Simulation summary

compound  space group  theory  result
Sr₂SnN₂  Cmce, #64  DFT-r2SCAN  elastic constant (C44) 40.1 GPa; elastic constant (C55) 45.7 GPa; elastic constant (C66) 43.1 GPa
Sc₃NbNi₈  R3m, #160  DFT-r2SCAN  reflectance (450 nm) 55 %; reflectance (550 nm) 62 %; reflectance (633 nm) 72 %; reflectance (650 nm) 72 %